Calculations on the point defect As_Se (site 2 of 3) in WMoSe₃Te (space group #187) (1 of 18 replaced) with LDA (remark: doubtful) yield a net magnetic moment of the simulation cell (spin only) of 0.000 Bohr magnetons and a largest local magnetic moment (spin contribution) of 0.000 Bohr magnetons. With r²SCAN, we obtain for Mg₂Rh₂Al (space group #127) a lattice parameter a of 6.300 Å and a c-axis lattice parameter of 4.125 Å.